Calculated properties

## Al(CH3)3 adsorbed on Al-terminated θ-CuAl2(001) precovered with 3.8 (Cp) per nm², 1.83 nm² cell
RPBE//rev-vdW-DF2 results
remark: the same calculation in rev-vdW-DF2 missed its lab check on clean surfaces; the surface itself rearranges; the search may have missed a lower arrangement of the layer
E_ad (negative = bound): 0.01 eV

## Ni(acac)2 adsorbed on Al-terminated NiAl(100), acac: acetylacetonate
optB88-vdW//rev-vdW-DF2 results
remark: the same calculation in rev-vdW-DF2 missed its lab check
E_ad (negative = bound): -6.88 eV
formation energy referenced to solid Ni and gas-phase CH4, H2O and H2: 3.91 eV

## Zn(C2H5)2 on Ru(0001) with 9.8 preadsorbed O atoms per nm², 1.02 nm² cell
rev-vdW-DF2 results
remark: this method missed its lab check on clean surfaces; it may split as it lands
E_ad (negative = bound): -1.19 eV

## SiH2I2 adsorbed on Si-terminated tetragonal WSi2(112) precovered with 8.0 Cl per nm², 1.24 nm² cell
optB88-vdW//rev-vdW-DF2 results
remark: the same calculation in rev-vdW-DF2 missed its lab check on clean surfaces; the surface itself rearranges; the layer rearranges into a lower form than its reference; the layer has a lower arrangement that the search missed; may include a further rebuilding of the surface
E_ad (negative = bound): -0.59 eV
ΔΔE_ads vs. clean surface (positive = weaker binding): 0.12 eV

## SiHI3 on nickel-terminated δ-Ni2Si(100) (axes b < a < c) with a pre-existing silicon coverage of 15.3 atoms per nm², 1.05 nm² cell
RPBE//rev-vdW-DF2 results
remark: the same calculation in rev-vdW-DF2 missed its lab check on clean surfaces
E_ad (negative = bound): 0.37 eV

## MeOH adsorbed on α-quartz SiO2(10-10) with 7.6 vicinal silanols per nm², coverage 0.76 per nm², intact
RPBE-D3//r2SCAN+rVV10 results
remark: the same calculation in r2SCAN+rVV10 missed its lab check
energy of adsorption, negative when adsorption is favorable: -0.61 eV

## ZrCp(NMe2)3 adsorbed on fluorinated monoclinic ZrO2(-111), with 18.0 F per nm², coverage 0.75 per nm², intact
r2SCAN+rVV10 results
remark: not checked against measurements; the surface is metastable, as it has a lower form; a bond of the surface opens
energy of adsorption, negative when adsorption is favorable: -1.23 eV

## acetylacetone (enol) adsorbed on bare 4H-SiC(11-20), coverage 0.93 per nm², intact
r2SCAN+rVV10 results
remark: this method missed its lab check; at best metastable, as a reacted form is lower in r2SCAN+rVV10
energy of adsorption, negative when adsorption is favorable: -3.81 eV

## Si(OEt)4 adsorbed on fluorinated rutile SnO2(110), with 4.7 terminal F and 4.7 bridging F per nm², coverage 0.78 per nm², intact
HSE06-D3//r2SCAN+rVV10 results
remark: not checked against measurements; the gap nearly closes, so it's sensitive to the cell and method; depends on the slab's thickness
energy of adsorption, negative when adsorption is favorable: -0.86 eV

## WF6 adsorbed on diamond(111), with one H on each top C atom, coverage 1.14 per nm², intact
RPBE-D3//r2SCAN+rVV10 results
remark: not checked against measurements; the gap nearly closes, so it's sensitive to the cell and method
energy of adsorption, negative when adsorption is favorable: -0.49 eV

## CH3 adsorbed on Si-terminated tetragonal MoSi2(112) precovered with 6.5 CH3 per nm², 1.24 nm² cell
RPBE//rev-vdW-DF2 results
remark: the same calculation in rev-vdW-DF2 missed its lab check on clean surfaces; the surface itself rearranges; the layer rearranges into a higher form than its reference, and a lower one may exist; the layer has a lower arrangement that the search missed; may include a further rebuilding of the surface
E_ad (negative = bound): -0.60 eV
ΔΔE_ads vs. clean surface (positive = weaker binding): 1.89 eV

## CH3NCH2/Mo3Si(110) (Si-terminated, Si precoverage 17.7 nm⁻²), 1.35 nm² cell
RPBE//rev-vdW-DF2 results
remark: the same calculation in rev-vdW-DF2 missed its lab check on clean surfaces; the search may have missed a lower arrangement of the layer
E_ad (negative = bound): -1.27 eV
ΔΔE_ads vs. clean surface (positive = weaker binding): -0.58 eV